Computed values

* Sc3Rh2Al (P4/mmm), (110) surface plane, 6.8-Å-thick slab: HISS (remark: doubtful: it includes the strain energy of another functional's geometry) specific surface energy 1.69 J/m^2
* BaCu2In (R-3m), (11-20) surface plane, 6.7-Å-thick slab: r2SCAN+SOC specific surface energy 0.82 J/m^2
* Sr2PtH6 (Cmce), (110) surface plane, 10.3-Å-thick slab: HSE06 hybrid DFT specific surface energy 0.57 J/m^2
* GaSb (I-4m2), (100) surface plane, 8.2-Å-thick slab: r2SCAN meta-GGA specific surface energy 0.44 J/m^2
* V3Co7 (C2/m), (100) surface plane, 18.6-Å-thick slab: DFT-LDA (remark: doubtful: it includes the strain energy of another functional's geometry) specific surface energy 3.17 J/m^2
* SrZnGa2Sn (Imm2), (100) surface plane, 4.5-Å-thick slab: r2SCAN meta-GGA specific surface energy 0.66 J/m^2
* TaPd8 (I4/mmm), (100) surface plane, 4.1-Å-thick slab: PET-MAD-S 1.6 (machine-learned potential) specific surface energy 1.94 J/m^2
* Nb8Pd (Fmmm), (001) surface plane, 13.7-Å-thick slab: GGA-PBEsol specific surface energy 2.67 J/m^2
* Hf2ZrSiC4 (P3m1), (11-20) surface plane, 3.5-Å-thick slab: HSE06 hybrid DFT specific surface energy 1.59 J/m^2
* Fe3Pt2Pd (P4/mmm), (101) surface plane, 10.4-Å-thick slab: HSE06 hybrid DFT (remark: doubtful: it includes the strain energy of another functional's geometry) specific surface energy 1.92 J/m^2
* Cs2ThH2S4 (P-1), (110) surface plane, 6.5-Å-thick slab: MACE-MPA-0 (machine-learned potential) specific surface energy 0.32 J/m^2
* Sc4Co2Cu (R-3m), (10-11) surface plane, 11.2-Å-thick slab: HSE06 hybrid DFT (remark: doubtful: it includes the strain energy of another functional's geometry) specific surface energy 1.67 J/m^2
* SrMg2InSn (I4mm), (100) surface, 9.3 Å film: GGA-PBEsol specific surface energy 0.83 J/m^2
* Pd4Au2Cu5 (C2/m), (001) surface, 11.6 Å film: r2SCAN+SOC (remark: doubtful: it includes the strain energy of another functional's geometry) specific surface energy 1.56 J/m^2
* Cd5S4Se (I-4), (100) surface plane, 9.3-Å-thick slab: HSE06 hybrid DFT specific surface energy 0.75 J/m^2
* NiAuIn2 (P-3m1), (11-20) surface, 6.2 Å film: HSE06 hybrid DFT (remark: doubtful: it includes the strain energy of another functional's geometry) specific surface energy 0.90 J/m^2
* CdZnO2 (Pna2_1), (010) surface plane, 10.3-Å-thick slab: r2SCAN meta-GGA specific surface energy 1.03 J/m^2
* Fr2NbSeBr5 (I4mm), (100) surface plane, 3.8-Å-thick slab: r2SCAN meta-GGA specific surface energy 0.12 J/m^2
* BaAgSn (P4/nmm), (100) surface plane, 7.3-Å-thick slab: GGA-PBEsol specific surface energy 0.66 J/m^2
* SrOsO3 (C2/m), (001) surface plane, 8.2-Å-thick slab: HSE06 hybrid DFT (remark: doubtful: it includes the strain energy of another functional's geometry) specific surface energy 0.69 J/m^2
* RbKCd2As2 (P-3m1), (11-20) surface, 9.0 Å film: HSE06 hybrid DFT specific surface energy 0.41 J/m^2
* MgSc4Al5 (P4/mmm), (101) surface plane, 6.2-Å-thick slab: DFT-LDA (remark: doubtful: it includes the strain energy of another functional's geometry) specific surface energy 1.54 J/m^2
* W2MoVO8 (Cmmm), (010) surface plane, 10.2-Å-thick slab: GGA-PBEsol (remark: doubtful) specific surface energy 1.33 J/m^2
* Mg3SSe2 (Cc), (010) surface, 18.6 Å film: GGA-PBEsol specific surface energy 0.56 J/m^2